Simulation summary

| Crystal | Space group | Case | Theory | Remark | Total magnetic moment per cell [μ_B] | Highest spin magnetic moment among all atomic sites [μ_B] |
|---|---|---|---|---|---|---|
| hexagonal GaMnLa₃S₇ | P6₃, hexagonal | neutral Hᵢ, 24-atom simulation cell | r²SCAN | not the ground state | 9 | 4.230 |